Calculated properties

| Compound | Symmetry | Theory | Result |
|---|---|---|---|
| ZnIrMgSi | P-6m2 | r2SCAN meta-GGA | mean Bader charge on magnesium atoms 1.62 e; mean Bader charge on iridium atoms -2.64 e; mean Bader charge on zinc atoms 0.17 e; mean Bader charge on silicon atoms 0.86 e |
| AuRb<sub>5</sub>Sb<sub>2</sub> | R-3m | r²SCAN+rVV10 shifted to the HSE06 gap | long-wavelength limit of the optical refractive index n<sub>∞</sub> 2.56; electronic dielectric constant 6.58; refractive index at 589 nm 3.58; long-wavelength refractive-index anisotropy 0.578; birefringence value (Δn) at λ = 589 nm 1.647; absorption threshold for vertical transitions at α = 1 μm⁻¹ 1.96 eV |